Calculated properties

We ran r2SCAN+rVV10 on NaAgCrO4 (Cmcm) and found that its ΔH_f is -1.63 eV/atom.

When ThPb (P4/mmm) is calculated with r²SCAN, the ΔH_f is -0.42 eV/atom.

When MgH2 (Pbca) is calculated with r²SCAN, the ΔH_f is -0.22 eV/atom. When MgH2 (rutile-type, P42/mnm) is measured, the formation enthalpy is -75 kJ/mol, or -0.259 eV/atom (from dissociation enthalpy, standard pressure).

We ran GGA-PBE on LaCrN3 (Pm-3m) and found that its ΔH_f is -0.61 eV/atom.

We ran r2SCAN+rVV10 on Li3CoBr2Cl3 (C2/m) and found that its ΔH_f is -1.60 eV/atom.

We ran r²SCAN on SmFeC2 (Amm2) and found that its ΔH_f is -0.26 eV/atom.

We ran r²SCAN on K4Nb(CN)8 (I-4) and found that its ΔH_f is -0.22 eV/atom.

When ThIr3B2 (P6/mmm) is calculated with r²SCAN, the ΔH_f is -0.75 eV/atom.

We ran GGA-PBE on Cu2OCl2 (I41/amd) and found that its ΔH_f is -0.55 eV/atom. Measurements on Cu2OCl2 (Fddd) find a formation enthalpy of -90 kcal/mol (single crystal, 298 K).

We ran r²SCAN on Na2CdF4 (P21/c) and found that its ΔH_f is -2.71 eV/atom.

When Rb6AuO2I (Fm-3m) is calculated with r²SCAN, the ΔH_f is -1.05 eV/atom.

We ran GGA-PBE on CaO2H2 (Pmn21) and found that its ΔH_f is -1.82 eV/atom. Experiment gives CaO2H2 (portlandite, P-3m1) a formation enthalpy of -986.09 kJ/mol (298 K).

When CsLiZrF6 (P312) is calculated with r²SCAN, the ΔH_f is -3.66 eV/atom.

We ran r2SCAN+rVV10 on TlMnCrO4 (P21/m) and found that its ΔH_f is -1.97 eV/atom.

When MgAu6Ga2 (P-62m) is calculated with GGA-PBE, the ΔH_f is -0.21 eV/atom.

When Na3LaBi2 (P-3m1) is calculated with r²SCAN, the ΔH_f is -0.74 eV/atom.

We ran r²SCAN on GdIrAgH6 (F-43m) and found that its ΔH_f is -0.33 eV/atom.

When LaFeNi4 (P63/mmc) is calculated with r²SCAN, the ΔH_f is -0.16 eV/atom. Experimentally, LaFeNi4 (CaCu5 type, P6/mmm) has a formation enthalpy of -129.7 kJ/mol (298 K, calorimetry).

When CsAlO2 (P2/m) is calculated with r²SCAN, the ΔH_f is -2.71 eV/atom.

We ran HSE on Rb2NiF5 (P4/mmm) and found that its ΔH_f is -2.54 eV/atom.

When Zr4OCl4 (R-3m) is calculated with r2SCAN+D4, the ΔH_f is -2.03 eV/atom.

When matlockite-type BiOBr is calculated with r²SCAN, the ΔH_f is -1.24 eV/atom. When it is measured, the formation enthalpy is -297 kJ/mol, or -1.03 eV/atom.

We ran r2SCAN+rVV10 on ZnRh2O4 (Fd-3m) and found that its ΔH_f is -1.18 eV/atom.

We ran r2SCANh on InAlP2 (Pmn21) and found that its ΔH_f is -0.57 eV/atom.

We ran GGA-PBE on MnRhP (Pnma) and found that its ΔH_f is -0.60 eV/atom.

When Rb4Ra2SnAs4 (Cc) is calculated with r2SCAN+rVV10, the ΔH_f is -0.80 eV/atom.

When Co2FeO4 spinel is calculated with r²SCAN, the ΔH_f is -1.40 eV/atom.

When LuNi2Si (Cmcm) is calculated with r²SCAN, the ΔH_f is -0.70 eV/atom.

We ran r²SCAN on Sc3NiCuSi (P21/m) and found that its ΔH_f is -0.53 eV/atom.

We ran r2SCAN+rVV10 on Tl2CdO2 (R-3m) and found that its ΔH_f is -0.93 eV/atom.

When Mn5CoGa2 (Amm2) is calculated with r²SCAN, the ΔH_f is -0.18 eV/atom.

When FeCo5Ge6 (Cmmm) is calculated with r²SCAN, the ΔH_f is -0.04 eV/atom.